tetragonal PbWO$_{4}$, (001)-oriented surface, film thickness 11.9 Å | GGA-PBEsol | electron affinity: 4.06 eV
2H-MoTe$_{2}$, nanosheet, 2-layer-thick film | HSE03 | theoretical band gap: 1.34 eV [experiment: MoTe2 (P63/mmc): optical gap 1.1 eV (monolayer, direct)]
rhombohedral CuFeTi$_{2}$O$_{6}$ (space group No. 146), Ti-site Ta (Ta$_\text{Ti}$) (site 2 of 2), 1 out of 8 | GGA-PBEsol | net spin moment of the cell: 19 μB | largest spin moment on one atom: 3.540 μB
orthorhombic TaNbAsP (space group No. 44), (010)-oriented surface, film thickness 6.9 Å | MACE-MPA-0 (machine-learned potential) | surface energy: 2.17 J/m²
CaZn2Sb2 (space group P-3m1), (11-20) surface, 6.6 Å film | GGA-PBE | ionization potential: 3.97 eV
monoclinic NbSb$_{2}$ (space group No. 12), (010)-oriented surface, film thickness 3.6 Å | WC (remark: doubtful: it includes the strain energy of another functional's geometry) | surface energy: 1.27 J/m²
Zr$_{2}$VSe$_{6}$, nanosheet | GGA-PBE | work function: 5.51 eV
cubic Zr (space group No. 225) | GGA-PBE | density of states within about 0.2 eV of the Fermi level: 1.510 states/eV per atom | mean Fermi velocity: 4.802 10⁵ m/s